DFT results

We ran r2SCAN on HSE06 geometries on F on O's site next to a vacancy of O in rutile GeO2 [P42/mnm] (charge 0, spin 1/2, about C2v symmetry, nucleus: O with 3 Ge at 1.87 to 1.92 Å, 4.44 Å from the atom with the most spin, mean of 2 alike) (remark: in a test radical the isotropic part was over 25% off the all-electron value) and found that its a_iso(¹⁷O) is -4.43 MHz and its ¹⁷O dipolar hyperfine coupling T (A∥ = a_iso + 2T) is -0.58 MHz.